First-principles data

When V_O with added H near the a-La2O3/a-SiO2 interface (1.6 Å into the amorphous SiO2 from interface 1) is calculated with r2SCAN (remark: one site in one model; the passivant doesn't stay bonded at the defect; its depth differs with its charge; the same calculation in HSE06 missed its lab check), the thermodynamic transition level ε(+1/-1) relative to the valence band maximum of amorphous La2O3 is 2.88 eV.